Simulation summary

We ran PET-OMat-S (machine-learned potential) on a Hg dopant on an In site in InZnLa (P6_3mc, no. 186) (1 in every 8 substituted) and found that its substitutional energy is 0.23 eV. We ran PBEsol on a (100)-oriented film of ZnAgHf (~8 Å thick, indexed on the ordered crystal's axes, outermost Ag replaced by Cu) and found that its DOS within ~0.2 eV of EF is 0.896 states/eV per atom. We ran PBEsol on FeTiP (P-62m, no. 189) and found that its E_form is -1.17 eV per atom. When the (11-20) facet of BiTiSe2 (P-6m2, no. 187) (7.0 Å thick layer) is calculated with PBEsol, the electron work function is 4.25 eV. When a neutral vacancy on the Bi sublattice in BiAgOSe (P4/nmm, no. 129) (32-atom supercell, elemental reference states) is calculated with r2SCAN+D3(BJ)+SOC, the defect formation enthalpy ΔHf is 2.99 eV. We ran HSE06 on ZnLiRbTeS (C222_1, no. 20) and found that its E_form is -1.10 eV per atom. When Cu3Sr (R-3m, no. 166) is calculated with PBEsol+D3, the DOS within ~0.4 eV of EF is 0.410 states/eV per atom. We ran PBEsol on TiPd2 (I4/mmm) (remark: doubtful: it relaxed to a cell whose proportions differ from the given one's by over 8%) and found that its atomic volume is 14.9 Å3/atom. When neutral interstitial vanadium in VSc2MgO6 (P1, no. 1) (30-atom supercell, elemental reference states) is calculated with r2SCAN, the defect formation enthalpy ΔHf is -0.32 eV. We ran HSE06 on the (100) surface of La2WO6 (Pmn21) (11.0 Å film) and found that its mean nearest-neighbour (NN) spacing is 1.984 angstrom, its geometric slab thickness excluding atomic radii is 10.63 angstrom and its separation of the closest pair of atoms is 1.772 angstrom. When the (101) facet of SnSr4P (P4/mmm, no. 123) (4.4 Å thick layer) is calculated with MS-B86bl (remark: doubtful: it includes the strain energy of another functional's geometry), the specific surface energy is 0.35 J m-2. When a Na dopant on a Mg site in MoMgF5 (C2/c, no. 15) (1 in every 4 substituted) is calculated with r2SCAN (remark: not the ground state), the unit cell dimension a is 8.737 angstrom, the cell parameter along the b axis is 6.504 angstrom, the length of lattice vector c is 7.613 angstrom, the average distance from the impurity site to the 5 nearest atoms is 2.272 angstrom and the change in cell volume per atom is 3.950 %. We ran HSEsol on a neutral vacancy on the Nb sublattice (site 3 of 5) in Nb8As3P5 (Cmm2, no. 35) (32-atom supercell) and found that its DOS within ~0.4 eV of EF is 0.303 states/eV per atom. We ran ωB97X on a neutral vacancy on the Si sublattice (next to 3 C and 1 Ge) in Ge5Si5C2 (P3m1, no. 156) (36-atom supercell) (remark: doubtful) and found that its total spin magnetic moment of the cell is 0.500 μB and its largest on-site spin moment is 0.062 μB. When NiFeTi4 (Cmmm, no. 65) is calculated with HISS, the DOS within ~0.2 eV of EF is 0.540 states/eV per atom. We ran r2SCAN on an Al dopant on a Si site (site 1 of 4) in Ge2Si2C (Imm2, no. 44) (1 in every 20 substituted) and found that its DOS within ~0.4 eV of EF is 0.099 states/eV per atom. We ran PET-OMat-S+D3(BJ) (machine-learned potential) on Al9Ga6As2P10Sb3 (C2, no. 5) (dopants on nearby sites) and found that its pair interaction energy E_int (negative values indicate attraction) is 0.054 eV. We ran optB88-vdW on a N dopant on an O site (next to 2 Ca and 2 Sn) in Sn2Ca3O7 (Cmc2_1, no. 36) (1 in every 14 substituted) (remark: doubtful: it includes the strain energy of another functional's geometry) and found that its substitutional energy is 4.75 eV. We ran r2SCAN on a neutral vacancy on the Cu sublattice (site 1 of 3) in Cu3Pd4Pt (Pmma, no. 51) (32-atom supercell, elemental reference states) and found that its defect formation enthalpy ΔHf is 1.50 eV. We ran r2SCAN on TiSiGe (Fdd2, no. 43) and found that its E_form is -0.43 eV per atom. When a neutral Ni-on-In antisite in NiAgIn4 (P4/mmm) (24-atom cell) is calculated with PBEsol, the DOS within ~0.4 eV of EF is 0.480 states/eV per atom. We ran r2SCAN on a neutral Sr interstitial in BaSr5Mg4 (P4/mmm) (40-atom cell) and found that its DOS within ~0.4 eV of EF is 0.966 states/eV per atom. When a Te dopant on a P site in Pd4LaP2 (P4_2/mnm, no. 136) (1 in every 8 substituted) is calculated with r2SCAN, the substitutional energy is 0.66 eV. When pyrochlore-type In2Si2O7 is calculated with LDA, the calculated max. energy gap near EF is 1.909 eV and the calculated energy gap between occupied and unoccupied states is 1.909 eV. When a 2D sheet of TaSiTe (P4/nmm, no. 129) (2-layer) is calculated with optB88-vdW, the DOS within ~0.2 eV of EF is 0.419 states/eV per atom. We ran PBEsol on neutral antisite Ti on the vanadium sublattice in TaTiVO6 (P4_2nm, no. 102) (36-atom supercell) and found that its total spin magnetic moment of the cell is 7 μB and its largest on-site spin moment is 1.496 μB. When Sc2In4TeS7 (Pm) is calculated with r2SCAN+D3(BJ), the D_calc is 4.173 g cm⁻³, the mean nearest-neighbour (NN) spacing is 2.532 angstrom, the unit cell dimension a is 6.747 angstrom, the cell parameter along the b axis is 3.940 angstrom, the length of lattice vector c is 13.73 angstrom and the cell angle beta (conventional cell) is 100.9 degrees. When RhMoZrHf (P4mm, no. 99) is calculated with PBEsol, the DOS within ~0.4 eV of EF is 0.775 states/eV per atom. When a (11-20)-oriented film of ScYRb2S4 (about 8 Å thick, with cesium in place of the outermost rubidium) is calculated with PBEsol, the electron affinity is 2.15 eV. We ran HSE06 on a Br dopant on an I site in Li3ClI2 (Imm2, no. 44) (1 in every 10 substituted) and found that its unit cell dimension a is 4.301 angstrom, its cell parameter along the b axis is 12.95 angstrom, its length of lattice vector c is 5.988 angstrom, its average distance from the impurity site to the 4 nearest atoms is 2.567 angstrom and its change in cell volume per atom is -1.787 %. When RuLiF6 (P312, no. 149) is calculated with r2SCAN, the unit cell dimension a is 4.831 angstrom and the length of lattice vector c is 4.571 angstrom. We ran r2SCAN+D3(BJ) on the (110) facet of Zn5ZrMg4 (P4/mmm, no. 123) (6.8 Å thick layer) (remark: doubtful: it includes the strain energy of another functional's geometry) and found that its specific surface energy is 1.26 J m-2.